Simulation summary

tetragonal Sc-Ir-Ni compound Sc5IrNi4 in P4/mmm, (110) facet, 8.8 Å thick by PET-OMat-S (machine-learned potential) => surface energy 1.27 J/m2
4H-metallic silver, (11-20) facet, 4.3 Å thick by r²SCAN => surface energy 1.10 J/m2 [experiment: Ag (Fm-3m): mean surface energy 1.14 J/m² (crystal-vapour)]
orthorhombic Zn2AlNO2 in Cmc21, (100) facet, 4.7 Å thick by TM (remark: doubtful: it includes the strain energy of another functional's geometry) => surface energy 1.10 J/m2
Hf6PtTe2 in P-62m, (10-10) surface, 13.2 Å film by r²SCAN => surface energy 1.31 J/m2
rhombohedral Sc-Ru-Zn-Ga compound Sc4RuZnGa2 in R-3m, (10-10) facet, 5.3 Å thick by PBEsol => surface energy 1.67 J/m2
orthorhombic PbZrF6 (lead hexafluorozirconate) in Cmme, (110) facet, 9.3 Å thick by HSE06 => surface energy 0.27 J/m2
tetragonal W-Cr compound W8Cr in I4/mmm, (110) facet, 13.2 Å thick by r²SCAN => surface energy 3.47 J/m2
hexagonal Ca-Pb compound Ca5Pb3 in P63/mcm, (10-11) facet, 7.8 Å thick by HSE12s (remark: doubtful: it includes the strain energy of another functional's geometry) => surface energy 0.66 J/m2